Relaxed structures from a DFT study of interstitial O near the interface of Al2O3 on Al0.25Ga0.75N(0001)

They can include metastable forms and reference structures, such as a clean host or a free molecule. Learned potentials proposed many of the starting structures, and made any amorphous part.

A periodic cell (Al71Ga56H4N75O80, charge -1, net moment 1 μB), relaxed in r2SCAN:
286
Lattice="11.4785 0 0 -0.4415 11.47 0 -0.3357 -0.4538 23.5157" pbc="T T T"
N 3.481 0.874 0.013
N 5.564 3.167 0.031
N 0.805 10.06 0.03
N 8.695 2.385 0.119
N 2.519 3.987 0.119
N 10.942 4.8 0.085
N 7.833 5.483 0.058
N 0.34 1.667 0.158
N 4.702 6.279 0.2
N 6.907 8.582 0.176
N 6.518 0.155 0.317
N 1.73 7.062 0.273
N 10.032 7.836 0.312
N 3.938 9.318 0.258
N 9.082 10.905 0.293
Al 5.159 1.45 0.737
Ga 2.165 2.167 0.711
Ga 10.446 3.009 0.695
Ga 7.338 3.708 0.691
Ga 10.935 11.298 0.732
Ga 4.311 4.453 0.772
Ga 1.208 5.237 0.81
Ga 9.562 5.991 0.805
Ga 6.531 6.752 0.781
Al 3.476 7.56 0.849
Ga 0.347 8.33 0.845
Ga 2.554 10.614 0.765
Al 8.271 0.711 0.873
Ga 8.655 9.079 0.891
Al 5.657 9.826 0.864
N 10.477 2.982 2.618
N 10.926 11.286 2.639
N 8.229 0.675 2.749
N 5.15 1.387 2.681
N 2.125 2.156 2.688
N 7.383 3.713 2.682
N 4.304 4.477 2.726
N 6.511 6.783 2.731
N 3.384 7.546 2.734
N 5.651 9.881 2.745
N 2.543 10.667 2.732
N 1.234 5.278 2.76
N 9.598 5.999 2.753
N 0.387 8.271 2.782
N 8.707 9.065 2.799
Ga 0.307 1.647 3.19
Al 6.493 0.175 3.341
Ga 5.632 3.188 3.335
Ga 3.859 9.354 3.35
Al 3.417 0.939 3.359
Ga 8.736 2.466 3.375
Ga 2.542 3.956 3.366
Ga 10.934 4.719 3.371
Ga 7.822 5.485 3.363
Ga 4.743 6.273 3.355
Al 1.672 7.017 3.387
Ga 10.055 7.788 3.38
Ga 6.942 8.564 3.408
Ga 0.788 10.091 3.367
Ga 9.149 10.872 3.385
N 11.132 1.4 4.912
N 6.503 0.164 5.239
N 3.385 0.987 5.285
N 8.703 2.496 5.329
N 5.634 3.22 5.293
N 2.614 3.986 5.313
N 10.915 4.675 5.321
N 7.8 5.54 5.317
N 4.803 6.33 5.31
N 1.66 6.996 5.286
N 10.023 7.807 5.332
N 3.852 9.362 5.294
N 0.781 10.078 5.309
N 9.061 10.739 5.328
N 6.964 8.534 5.356
Ga 8.281 0.676 5.916
Ga 5.208 1.427 5.923
Ga 7.396 3.737 5.946
Ga 4.356 4.546 5.908
Ga 9.609 5.989 5.918
Al 6.529 6.799 5.921
Ga 3.416 7.568 5.926
Ga 0.34 8.285 5.937
Al 8.701 9.029 5.94
Ga 5.633 9.856 5.923
Ga 2.53 10.649 5.947
Ga 10.856 11.281 5.91
Al 10.506 2.892 5.958
Ga 1.215 5.185 5.968
Al 2.373 2.324 6.154
O 0.693 2.364 6.428
N 6.555 6.819 7.81
N 8.769 9.103 7.837
N -0.03 -0.038 7.859
N 8.305 0.703 7.886
N 5.234 1.433 7.874
N 10.378 2.959 7.938
N 7.419 3.713 7.904
N 4.314 4.535 7.856
N 9.624 6.027 7.866
N 3.44 7.619 7.882
N 0.362 8.319 7.89
N 5.597 9.866 7.875
N 2.593 10.606 7.896
N 1.267 5.204 7.955
N 2.346 2.261 8.088
Al 0.424 1.797 8.255
Ga 4.788 6.321 8.437
Ga 6.549 0.175 8.517
Al 8.714 2.451 8.508
Ga 5.634 3.239 8.47
Ga 10.892 4.716 8.52
Ga 7.854 5.525 8.48
Ga 1.681 7.043 8.515
Ga 10.069 7.798 8.508
Ga 6.986 8.624 8.454
Al 3.874 9.362 8.494
Ga 0.812 10.116 8.535
Ga 9.234 10.911 8.488
Ga 3.513 0.888 8.611
Al 2.647 4.015 8.565
N 0.343 1.699 10.439
N 8.765 2.453 10.397
N 5.615 3.273 10.413
N 7.827 5.541 10.435
N 4.791 6.29 10.358
N 6.961 8.704 10.391
N 3.875 9.403 10.392
N 9.246 10.894 10.438
N 6.487 0.195 10.485
N 2.685 4.022 10.464
N 10.884 4.71 10.502
N 1.701 7.034 10.499
N 10.077 7.764 10.46
N 0.869 10.053 10.505
N 3.427 0.867 10.564
Ga 7.42 3.721 10.944
Ga 1.236 5.208 10.921
Ga 2.106 2.225 11.019
Al 10.487 2.915 11.003
Al 4.411 4.578 11.025
Ga 6.527 6.874 10.972
Ga 3.504 7.592 10.993
Ga 8.776 9.123 10.994
Al 5.613 9.903 11.009
Ga -0.024 -0.135 11.148
Ga 8.305 0.668 11.09
Ga 5.169 1.512 11.076
Ga 0.35 8.271 11.145
Al 2.571 10.585 11.141
Ga 9.556 6.015 11.185
H 8.323 0.615 12.625
O 6.603 7.347 12.741
O 5.343 9.897 12.749
O 7.362 3.385 12.786
O 4.773 4.781 12.78
O 1.15 4.983 12.757
O 3.867 7.468 12.803
O 9.075 8.977 12.825
O 4.782 2.034 12.891
O 10.437 2.962 12.863
O 2.597 10.76 12.941
O 1.906 2.405 12.986
O 9.005 6.124 13.018
O -0.231 10.748 12.98
O 0.237 7.89 13.058
Al 0.557 3.503 13.642
Al 8.163 7.666 13.56
Al 8.806 2.866 13.745
Al 5.717 3.41 13.651
Al 5.32 8.28 13.709
Al 3.983 6.025 13.832
Al 0.829 6.381 13.797
Al 4.177 10.722 13.85
Al 10.586 9.225 13.928
Al 3.349 2.174 13.99
Al 1.15 11.171 14.181
O 8.697 1.303 14.631
O -0.379 5.434 14.651
O 2.395 6.175 14.681
O 5.558 0.388 14.833
Al 9.322 5.723 14.802
O 6.962 8.566 14.768
O 4.139 3.567 14.854
O 5.104 6.77 14.936
O 4.241 9.293 14.883
O 3.109 0.705 15.008
O 9.56 7.62 15.006
O 0.445 0.822 15.052
O 6.677 2.92 15.122
O 9.041 3.963 15.064
O 0.752 9.672 15.129
O 9.483 10.206 15.113
Al 10.173 0.457 15.253
Al 7.051 1.096 15.445
O 0.836 3.37 15.393
O 7.518 5.85 15.544
Al 8.014 9.546 15.843
Al 6.509 7.239 16.021
Al 7.503 4.141 16.199
Al -0.134 4.75 16.334
Al 4.515 0.755 16.361
Al 2.336 6.343 16.449
O 7.283 11.019 16.412
Al 0.554 1.938 16.55
Al 4.357 3.871 16.596
Al 4.018 9.023 16.57
O 2.497 8.097 16.747
O 10.316 1.274 16.786
O 9.729 5.704 16.85
Al 0.983 9.131 16.777
Al 9.631 7.484 16.919
O 0.737 6.111 16.954
O 7.974 8.187 17.003
O 6.149 1.335 17.052
O 3.819 2.273 17.134
O 5.303 7.942 17.23
O 5.933 4.426 17.25
O 3.274 5.119 17.304
O 10.804 8.78 17.303
O 3.947 10.66 17.301
O -0.216 3.408 17.549
O 8.489 3.698 17.677
Al 7.166 0.285 17.937
O 1.51 1.323 17.989
Al 9.613 2.382 17.952
O 1.571 9.814 18.363
Al 9.069 5.248 18.568
O 8.485 1.11 18.653
Al 3.263 2.234 18.812
O 9.722 7.141 18.886
Al 5.059 7.572 18.947
Al 10.266 9.193 18.988
Al 1.515 -0.083 19.1
Al 5.883 4.543 19.071
O 5.898 10.695 19.083
O 2.096 3.589 19.202
Al 2.922 5.213 19.249
O 8.672 10.02 19.201
Al 4.081 10.571 19.215
O -0.638 10.914 19.181
Al 0.274 3.362 19.331
O 4.64 5.914 19.319
O 3.743 8.732 19.253
O 1.696 6.561 19.375
O 3.397 0.526 19.469
O 10.56 2.055 19.481
O 4.77 3.191 19.532
O 10.635 4.843 19.499
Al 1.952 8.366 19.519
Al 9.843 0.385 19.557
O 7.522 5.124 19.579
Al -0.174 6.575 19.683
Al 7.1 9.58 19.702
O 6.495 7.985 19.796
O 0.131 8.431 19.949
O 1.577 -0.351 21.013
O 6.689 1.982 21.191
O 0.538 3.522 21.21
O 3.032 5.025 21.177
O 3.979 10.525 21.19
O 9.273 0.517 21.274
O 2.056 8.582 21.336
O 3.385 2.194 21.426
Al 5.207 2.841 21.423
O 5.781 4.668 21.414
O 10.819 6.292 21.447
O 8.92 3.755 21.457
Al 7.579 5.037 21.521
O 7.205 9.663 21.474
Al 3.173 0.368 21.552
O 8.009 6.833 21.601
O 4.81 7.55 21.589
O 10.001 9.188 21.59
Al 0.475 9.5 21.61
Al 8.307 2.025 21.748
Al 10.581 4.466 21.693
Al 2.224 3.546 21.759
Al 6.612 7.979 21.751
Al 4.455 5.803 21.851
Al 3.667 8.917 21.912
Al 9.62 7.452 22.003
Al 8.717 10.382 21.998
H 0.02 1.204 22.651
H 6.206 -0.314 22.806
H 1.36 6.624 22.767

A periodic cell (Al71Ga56H4N75O80, charge -1, net moment 1 μB), relaxed in r2SCAN:
286
Lattice="11.4785 0 0 -0.4415 11.47 0 -0.3357 -0.4538 23.5157" pbc="T T T"
N 5.586 3.164 0.033
N 0.819 10.056 0.026
N 8.731 2.388 0.147
N 2.54 3.998 0.093
N 10.955 4.782 0.112
N 7.847 5.48 0.064
N 0.364 1.664 0.161
N 4.718 6.277 0.198
N 6.923 8.578 0.176
N 6.545 0.15 0.31
N 1.746 7.057 0.268
N 10.045 7.83 0.313
N 3.957 9.313 0.253
N 9.099 10.902 0.293
Al 5.184 1.441 0.728
Ga 2.21 2.167 0.667
Ga 10.486 2.99 0.743
Ga 7.357 3.706 0.698
Ga 10.956 11.293 0.73
Ga 4.327 4.45 0.767
Ga 1.228 5.232 0.808
Ga 9.574 5.988 0.811
Ga 6.543 6.75 0.783
Al 3.491 7.556 0.846
Ga 0.364 8.325 0.842
Ga 2.572 10.611 0.757
Al 8.292 0.708 0.877
Ga 8.67 9.077 0.891
Al 5.674 9.824 0.861
N 2.204 2.158 2.601
N 10.942 11.282 2.639
N 5.19 1.376 2.666
N 10.54 2.942 2.707
N 7.414 3.709 2.696
N 4.324 4.472 2.722
N 6.523 6.783 2.736
N 3.399 7.536 2.73
N 5.673 9.882 2.743
N 2.561 10.654 2.719
N 8.256 0.679 2.756
N 1.241 5.269 2.757
N 9.609 5.996 2.758
N 0.403 8.26 2.775
N 8.723 9.07 2.803
Ga 0.411 1.622 3.184
Al 6.519 0.174 3.349
Ga 5.647 3.174 3.326
Ga 2.553 3.935 3.341
Ga 3.878 9.345 3.343
Al 3.451 0.926 3.351
Ga 8.761 2.464 3.377
Ga 10.947 4.731 3.395
Ga 7.832 5.49 3.369
Ga 4.753 6.262 3.359
Al 1.687 7.006 3.384
Ga 10.076 7.793 3.376
Ga 6.956 8.565 3.409
Ga 0.814 10.079 3.381
Ga 9.177 10.875 3.368
N 0.834 1.113 4.918
N 6.567 0.171 5.249
N 3.494 0.942 5.265
N 8.797 2.497 5.343
N 5.656 3.209 5.282
N 2.542 3.895 5.29
N 10.868 4.793 5.342
N 7.796 5.547 5.324
N 4.794 6.285 5.314
N 1.68 6.952 5.282
N 10.028 7.86 5.326
N 3.896 9.33 5.284
N 0.847 9.957 5.314
N 9.175 10.835 5.322
N 7 8.548 5.359
Ga 8.32 0.689 5.948
Ga 5.22 1.419 5.925
Al 2.09 2.138 5.947
Ga 7.387 3.743 5.944
Ga 4.298 4.475 5.888
Ga 9.569 6.09 5.934
Al 6.516 6.802 5.92
Ga 3.427 7.548 5.918
Ga 0.366 8.231 5.949
Al 8.734 9.098 5.93
Ga 5.655 9.863 5.919
Ga 2.573 10.628 5.916
Ga -0.489 11.249 5.912
Ga 1.212 5.164 5.966
Al 10.334 3.196 6.17
O 0.373 2.468 6.428
N 4.264 4.513 7.836
N 6.526 6.824 7.809
N 8.752 9.137 7.828
N -0.048 -0.028 7.86
N 8.289 0.728 7.908
N 5.208 1.437 7.877
N 2.219 2.209 7.949
N 7.383 3.725 7.902
N 9.586 6.074 7.882
N 3.426 7.616 7.875
N 0.349 8.313 7.901
N 5.587 9.873 7.87
N 2.583 10.597 7.875
N 1.232 5.206 7.954
N 10.283 3.07 8.082
Al 0.333 1.824 8.253
Ga 4.755 6.301 8.421
Ga 6.97 8.631 8.447
Ga 6.519 0.181 8.52
Ga 3.447 0.909 8.544
Ga 5.594 3.242 8.461
Al 2.585 3.954 8.492
Ga 7.824 5.538 8.489
Ga 1.675 7.04 8.517
Ga 10.048 7.838 8.518
Al 3.861 9.364 8.482
Ga 0.806 10.12 8.527
Ga 9.22 10.93 8.499
Al 8.642 2.468 8.577
Ga 10.867 4.809 8.595
N 4.764 6.282 10.347
N 0.297 1.708 10.439
N 5.588 3.277 10.405
N 2.649 3.994 10.412
N 7.806 5.548 10.442
N 6.941 8.707 10.385
N 3.856 9.405 10.383
N 9.219 10.904 10.447
N 6.457 0.197 10.484
N 3.388 0.879 10.518
N 8.715 2.452 10.451
N 1.686 7.033 10.5
N 10.055 7.782 10.468
N 0.848 10.059 10.499
N 10.864 4.743 10.552
Ga 1.235 5.204 10.923
Ga 2.067 2.217 11.008
Al 10.451 2.931 11.01
Ga 7.378 3.738 10.966
Al 4.37 4.568 11.005
Ga 6.497 6.878 10.965
Ga 3.487 7.596 10.984
Ga 8.75 9.134 11.002
Al 5.59 9.906 11.004
Ga -0.048 -0.133 11.148
Ga 8.264 0.66 11.12
Ga 5.129 1.513 11.052
Ga 0.336 8.276 11.143
Al 2.553 10.597 11.119
Ga 9.53 6.038 11.205
H 8.264 0.559 12.651
O 6.583 7.353 12.736
O 5.325 9.901 12.745
O 7.335 3.401 12.802
O 4.733 4.771 12.768
O 1.174 4.979 12.76
O 3.853 7.474 12.793
O 9.056 8.977 12.83
O 4.76 2.026 12.878
O 10.419 2.972 12.869
O 2.585 10.773 12.922
O 1.886 2.397 12.978
O 8.981 6.128 13.03
O -0.247 10.741 12.978
O 0.224 7.884 13.054
Al 0.546 3.508 13.64
Al 8.141 7.668 13.562
Al 5.689 3.404 13.652
Al 5.302 8.288 13.704
Al 8.788 2.877 13.75
Al 3.97 6.031 13.819
Al 0.826 6.379 13.793
Al 4.16 10.734 13.846
Al 10.57 9.216 13.931
Al 3.33 2.165 13.981
Al 1.138 11.165 14.172
O 8.691 1.31 14.628
O -0.384 5.424 14.638
O 2.39 6.182 14.679
O 5.553 0.39 14.831
Al 9.317 5.729 14.81
O 6.951 8.568 14.768
O 4.129 3.551 14.852
O 5.093 6.771 14.926
O 4.226 9.3 14.877
O 3.106 0.694 15
O 0.44 0.819 15.048
O 9.561 7.626 15.008
O 6.665 2.921 15.123
O 9.031 3.97 15.068
O 0.747 9.668 15.125
O 9.476 10.208 15.112
Al 10.167 0.46 15.249
Al 7.046 1.098 15.443
O 0.836 3.366 15.388
O 7.511 5.854 15.546
Al 8.008 9.548 15.842
Al 6.498 7.239 16.016
Al 7.497 4.142 16.197
Al -0.135 4.746 16.328
Al 4.513 0.754 16.36
Al 2.334 6.344 16.446
O 7.281 11.022 16.408
Al 0.553 1.933 16.548
Al 4.355 3.866 16.593
Al 4.014 9.023 16.566
O 2.494 8.097 16.745
O 10.313 1.275 16.782
O 9.728 5.709 16.844
Al 0.982 9.132 16.774
O 0.734 6.11 16.944
Al 9.629 7.489 16.921
O 7.972 8.19 17.003
O 6.148 1.335 17.053
O 3.818 2.271 17.137
O 5.93 4.425 17.247
O 5.299 7.942 17.223
O 3.272 5.117 17.299
O 10.804 8.783 17.305
O 3.948 10.659 17.298
O -0.212 3.406 17.545
O 8.49 3.699 17.674
Al 7.168 0.286 17.935
O 1.508 1.318 17.985
Al 9.613 2.382 17.951
O 1.573 9.813 18.36
Al 9.076 5.247 18.564
O 8.488 1.109 18.654
Al 3.284 2.235 18.823
O 9.725 7.142 18.887
Al 5.067 7.57 18.942
Al 10.272 9.193 18.992
Al 1.519 -0.084 19.098
Al 5.893 4.54 19.067
O 5.904 10.691 19.077
O 2.108 3.586 19.209
Al 2.928 5.217 19.242
O 3.748 8.725 19.244
O 8.678 10.021 19.204
Al 4.088 10.564 19.209
O -0.633 10.913 19.186
Al 0.277 3.364 19.328
O 4.651 5.91 19.309
O 1.7 6.56 19.366
O 3.406 0.523 19.466
O 10.562 2.057 19.479
O 4.795 3.181 19.534
O 10.644 4.845 19.485
Al 1.958 8.363 19.514
Al 9.847 0.386 19.559
O 7.532 5.119 19.58
Al -0.17 6.57 19.683
Al 7.106 9.579 19.701
O 6.504 7.984 19.791
O 0.138 8.426 19.95
O 1.591 -0.356 21.008
O 6.716 1.982 21.213
O 0.544 3.523 21.208
O 3.045 5.034 21.165
O 3.996 10.515 21.175
O 9.288 0.517 21.281
O 2.068 8.577 21.332
O 3.403 2.194 21.417
Al 5.228 2.838 21.429
O 5.793 4.666 21.416
Al 3.193 0.361 21.537
O 8.937 3.756 21.467
Al 7.591 5.033 21.521
O 10.826 6.278 21.451
O 7.215 9.661 21.473
O 8.019 6.829 21.601
O 4.824 7.546 21.584
O 10.01 9.181 21.59
Al 0.488 9.497 21.609
Al 2.239 3.552 21.737
Al 10.594 4.457 21.717
Al 6.624 7.976 21.749
Al 8.333 2.026 21.768
Al 4.468 5.801 21.85
Al 3.68 8.913 21.907
Al 9.63 7.446 22.005
Al 8.728 10.377 21.997
H 0.005 1.21 22.654
H 6.24 -0.323 22.8
H 1.379 6.617 22.763
N 3.178 0.407 23.501

A periodic cell (Al71Ga56H4N75O80), relaxed in r2SCAN:
286
Lattice="11.4785 0 0 -0.4415 11.47 0 -0.3357 -0.4538 23.5157" pbc="T T T"
N 3.491 0.884 0.008
N 5.583 3.174 0.011
N 0.797 10.089 0.049
N 8.716 2.396 0.139
N 2.528 4.003 0.11
N 10.936 4.798 0.087
N 7.84 5.494 0.063
N 0.349 1.683 0.181
N 4.715 6.297 0.179
N 1.736 7.093 0.249
N 6.921 8.593 0.182
N 3.951 9.328 0.247
N 6.539 0.161 0.302
N 10.037 7.844 0.323
N 9.107 10.919 0.322
Al 5.182 1.457 0.703
Ga 2.177 2.179 0.696
Ga 10.466 3.013 0.725
Ga 7.349 3.718 0.681
Ga 4.337 4.47 0.727
Ga 2.561 10.615 0.741
Ga 1.205 5.271 0.759
Ga 9.567 6 0.804
Ga 6.538 6.764 0.775
Al 3.487 7.571 0.83
Ga 0.352 8.351 0.843
Ga 10.95 11.334 0.784
Al 8.281 0.719 0.876
Ga 8.665 9.091 0.899
Al 5.667 9.837 0.854
N 5.182 1.394 2.643
N 2.148 2.174 2.683
N 10.502 2.977 2.68
N 7.396 3.724 2.683
N 4.345 4.5 2.673
N 1.215 5.331 2.703
N 6.524 6.8 2.731
N 3.395 7.552 2.718
N 5.66 9.894 2.741
N 2.546 10.655 2.701
N 10.937 11.361 2.724
N 8.237 0.683 2.757
N 9.608 6.01 2.76
N 0.388 8.308 2.783
N 8.722 9.088 2.816
Ga 2.56 4.037 3.221
Al 6.5 0.184 3.338
Al 3.459 0.917 3.269
Ga 0.331 1.688 3.292
Ga 5.635 3.193 3.31
Ga 4.755 6.284 3.345
Ga 3.869 9.355 3.333
Ga 8.731 2.476 3.354
Ga 10.951 4.746 3.37
Ga 7.829 5.5 3.356
Al 1.677 7.049 3.365
Ga 10.066 7.802 3.381
Ga 6.949 8.578 3.405
Ga 0.799 10.113 3.382
Ga 9.157 10.888 3.391
N 2.559 4.035 5.13
N 6.505 0.182 5.244
N 3.4 0.944 5.176
N 0.337 1.718 5.258
N 8.795 2.472 5.317
N 5.641 3.212 5.274
N 10.939 4.692 5.337
N 7.813 5.536 5.312
N 4.799 6.308 5.303
N 1.661 7.036 5.267
N 10.031 7.825 5.334
N 3.864 9.359 5.28
N 0.778 10.114 5.326
N 9.166 10.839 5.346
N 6.991 8.557 5.356
Al 2.111 2.251 5.523
Ga 8.276 0.679 5.926
Ga 5.152 1.437 5.903
Al 10.53 2.94 5.949
Ga 7.414 3.726 5.918
Ga 4.3 4.5 5.88
Ga 1.243 5.237 5.941
Ga 9.611 6.009 5.922
Al 6.531 6.798 5.909
Ga 3.428 7.567 5.915
Ga 0.341 8.314 5.941
Al 8.735 9.078 5.93
Ga 5.636 9.863 5.917
Ga 2.544 10.643 5.926
Ga 11.385 -0.071 5.961
O 2.213 2.782 7.176
N 4.279 4.504 7.837
N 6.538 6.798 7.799
N 8.746 9.074 7.827
N -0.089 -0.079 7.926
N 8.275 0.696 7.89
N 5.131 1.432 7.864
N 10.507 2.874 7.872
N 7.432 3.685 7.875
N 1.253 5.237 7.938
N 9.621 5.989 7.867
N 3.433 7.607 7.871
N 0.342 8.311 7.893
N 5.58 9.866 7.87
N 2.565 10.574 7.882
N 2.009 2.069 8.448
Ga 4.766 6.291 8.422
Ga 6.958 8.604 8.446
Ga 6.495 0.184 8.511
Al 8.74 2.44 8.471
Ga 5.615 3.23 8.45
Al 2.58 3.985 8.517
Ga 10.92 4.703 8.516
Ga 7.84 5.511 8.472
Ga 1.675 7.051 8.518
Ga 10.056 7.774 8.512
Al 3.861 9.344 8.491
Ga 9.168 10.852 8.505
Ga 3.452 0.821 8.642
Ga 0.79 10.083 8.563
Al 0.217 1.613 8.672
N 4.776 6.277 10.344
N 8.775 2.457 10.36
N 5.601 3.26 10.393
N 2.67 4.014 10.447
N 7.813 5.526 10.425
N 6.935 8.688 10.382
N 3.853 9.398 10.39
N 6.46 0.196 10.477
N 10.88 4.68 10.493
N 1.69 7.031 10.497
N 10.059 7.745 10.462
N 0.842 10.039 10.532
N 9.207 10.865 10.455
N 3.391 0.853 10.594
N 0.264 1.646 10.597
Ga 7.404 3.706 10.929
Ga 1.236 5.204 10.918
Al 4.394 4.567 11.012
Ga 6.507 6.857 10.969
Ga 3.495 7.581 10.993
Ga 8.742 9.091 11.011
Al 5.594 9.896 11.004
Ga 8.28 0.67 11.075
Ga 5.14 1.508 11.083
Ga 2.086 2.235 11.071
Al 10.443 2.927 11.093
Ga -0.079 -0.207 11.238
Ga 9.541 5.996 11.185
Ga 0.333 8.248 11.162
Al 2.548 10.566 11.171
H 8.313 0.674 12.61
O 1.149 4.994 12.746
O 6.599 7.332 12.737
O 5.336 9.891 12.746
O 7.345 3.367 12.768
O 4.766 4.771 12.768
O 3.869 7.46 12.799
O 9.064 8.952 12.835
O 4.75 2.034 12.891
O 10.398 2.987 12.91
O 1.877 2.433 13.009
O 9.005 6.099 13.021
O -0.254 10.71 13.028
O 2.581 10.739 12.965
O 0.229 7.873 13.066
Al 5.702 3.402 13.648
Al 8.155 7.637 13.569
Al 0.521 3.556 13.687
Al 5.321 8.271 13.711
Al 8.758 2.852 13.779
Al 3.985 6.014 13.828
Al 0.832 6.375 13.807
Al 4.173 10.711 13.856
Al 3.321 2.182 14.009
Al 10.567 9.179 13.971
Al 1.142 11.148 14.216
O 8.685 1.275 14.637
O -0.367 5.363 14.629
O 2.4 6.167 14.679
O 5.543 0.387 14.833
Al 9.333 5.7 14.811
O 6.964 8.55 14.768
O 4.141 3.57 14.858
O 5.104 6.758 14.936
O 4.249 9.285 14.887
O 3.092 0.708 15.021
O 9.598 7.599 15.002
O 0.436 0.801 15.074
O 6.689 2.913 15.105
O 9.032 3.948 15.086
O 0.749 9.645 15.148
O 9.47 10.187 15.137
Al 10.164 0.44 15.272
O 0.861 3.357 15.421
Al 7.04 1.081 15.45
O 7.526 5.846 15.535
Al 7.995 9.54 15.859
Al 6.508 7.226 16.026
Al 7.499 4.138 16.204
Al -0.12 4.741 16.35
Al 4.504 0.757 16.366
Al 2.347 6.35 16.447
O 7.26 11.009 16.426
Al 0.55 1.928 16.564
Al 4.351 3.874 16.602
Al 4.028 9.024 16.577
O 10.306 1.278 16.794
O 9.741 5.694 16.842
O 2.511 8.097 16.758
Al 0.989 9.115 16.795
O 0.736 6.134 16.918
Al 9.644 7.476 16.922
O 7.983 8.166 16.997
O 6.143 1.343 17.051
O 3.813 2.277 17.139
O 5.931 4.432 17.245
O 5.31 7.94 17.235
O 3.27 5.122 17.313
O 10.806 8.777 17.315
O 3.947 10.661 17.306
O -0.216 3.409 17.563
O 8.483 3.702 17.688
Al 7.155 0.295 17.947
O 1.506 1.327 18.004
Al 9.605 2.384 17.964
O 1.572 9.813 18.375
Al 9.074 5.25 18.571
O 8.479 1.11 18.663
Al 3.266 2.238 18.819
O 9.724 7.125 18.884
Al 5.068 7.58 18.956
Al 10.269 9.201 18.99
Al 1.515 -0.081 19.108
Al 5.888 4.548 19.069
O 5.895 10.705 19.095
O 2.1 3.592 19.217
Al 2.92 5.222 19.249
O 8.674 10.022 19.206
Al 4.08 10.572 19.219
O -0.636 10.917 19.189
Al 0.275 3.355 19.341
O 4.645 5.92 19.327
O 3.744 8.732 19.267
O 1.688 6.565 19.371
O 3.397 0.529 19.474
O 10.553 2.056 19.491
O 4.783 3.191 19.53
O 10.637 4.84 19.515
Al 1.949 8.368 19.53
Al 9.841 0.386 19.565
O 7.525 5.135 19.579
Al -0.178 6.577 19.697
Al 7.103 9.6 19.719
O 6.505 8.003 19.804
O 0.124 8.432 19.96
O 1.577 -0.342 21.021
O 6.703 1.975 21.199
O 0.538 3.517 21.219
O 3.034 5.038 21.173
O 3.983 10.533 21.191
O 9.286 0.521 21.29
O 2.05 8.591 21.348
O 3.396 2.202 21.423
Al 5.223 2.842 21.412
O 5.79 4.67 21.41
Al 3.178 0.376 21.542
O 8.917 3.759 21.46
Al 7.584 5.045 21.514
O 10.819 6.292 21.459
O 7.22 9.676 21.492
O 8.015 6.84 21.607
O 4.822 7.563 21.586
O 10.008 9.194 21.61
Al 0.468 9.515 21.619
Al 2.231 3.553 21.743
Al 10.578 4.464 21.685
Al 8.32 2.029 21.756
Al 4.467 5.815 21.827
Al 6.623 7.99 21.753
Al 3.673 8.924 21.9
Al 9.624 7.457 22.012
Al 8.734 10.39 22.021
H 0.006 1.207 22.674
H 1.369 6.679 22.744
H 6.24 -0.317 22.792
